At the M08-HX level, Li2InAlSeS3 (No. 1) shows a calculated minimum direct band gap of 5.961 eV.
According to B3PW91, Mg6SO3Se2 (No. 1) (under 6 GPa pressure) has a calculated minimum direct band gap of 4.456 eV.
At the PBE0 level, InAl3Sb4 (P3m1) (+1% biaxial strain in the (11-20) plane) shows a calculated minimum direct band gap of 1.825 eV, an energy difference ΔE with respect to the unstrained lattice of 2.122 meV atom⁻¹ and a ⟨σ_∥⟩ (tension positive) of 1.101 GPa.
According to GGA-PBEsol, RbBrCl2 (No. 194) has a calculated minimum direct band gap of 2.502 eV.
According to rMS-RPBEl, LiLa2CuO2Se2 (No. 115) has a calculated minimum direct band gap of 2.070 eV.
According to r²SCAN, NaAsTi2O6 (C2/m) has a calculated minimum direct band gap of 2.263 eV.
According to AM05, Cd2Al2O5 (Ima2) has a calculated minimum direct band gap of 1.042 eV.
At the HSE06 level, Na3Li3TePo2 (Imm2) (+1.5% uniaxial strain along [001]) shows a calculated minimum direct band gap of 2.479 eV.
At the HSE06 level, Cu2GeS2Se (No. 44) (+1% (001) biaxial strain) (remark: doubtful) shows a calculated minimum direct band gap of 0.695 eV.
At the WC level, antifluorite rubidium(I) oxide (No. 225) shows a calculated minimum direct band gap of 2.108 eV.
At the r²SCAN level, BaCa4Te5 (No. 12) (-4.5% (001) biaxial strain) shows a calculated minimum direct band gap of 2.252 eV.
At the evGW@r2SCAN level, PtO2 (P63mc) shows a calculated minimum direct band gap of 3.760 eV.
At the r2SCAN+rVV10 level, Ga3PN2 (No. 36) (lattice fixed to that of Ga3AsN2) shows a calculated minimum direct band gap of 1.962 eV.
At the r2SCAN0 level, K3NbSeTe3 (R3m) shows a calculated minimum direct band gap of 2.589 eV.
At the HSE06 level, MgHfN2 (No. 166) (-1.5% [0001] uniaxial strain, lateral dimensions fixed) shows a calculated minimum direct band gap of 3.145 eV.
At the HSE06 level, Na2AgSb (No. 63) shows a calculated minimum direct band gap of 1.104 eV.
At the GLLB-SC level, Be2SSe (No. 122) shows a calculated minimum direct band gap of 4.509 eV.
According to vdW-DF-cx, Sr2YAgSe4 (No. 10) has a calculated minimum direct band gap of 1.215 eV.
At the DD-r2SCANH level, Be2CdZn2S5 (No. 160) (lattice fixed to that of Be2CdZn2Se5) shows a calculated minimum direct band gap of 3.401 eV.
According to HSE06, rocksalt magnesium selenide ([001] axis strained uniaxially by +1.2%) has a calculated minimum direct band gap of 3.426 eV. As measured, unstrained MgSe (zinc blende, F-43m) has a band gap of 4.05 eV (300 K).
At the r²SCAN level, MgZrIrIn (No. 216) (+3% [110] uniaxial strain, lateral dimensions fixed) shows a calculated minimum direct band gap of 1.424 eV.
At the M06 level, CsYSe2 (No. 164) shows a calculated minimum direct band gap of 3.465 eV.
At the r²SCAN level, Mg2AlIn3O8 (No. 166) (lattice fixed to that of Mg2AlGa3O8) shows a calculated minimum direct band gap of 3.796 eV.
According to HSE06, Ca2Ti2SnSiO10 (No. 5) (+2.25% (010) biaxial strain) has a calculated minimum direct band gap of 4.431 eV, an energy difference ΔE with respect to the unstrained lattice of 7.250 meV atom⁻¹ and a ⟨σ_∥⟩ (tension positive) of 3.993 GPa.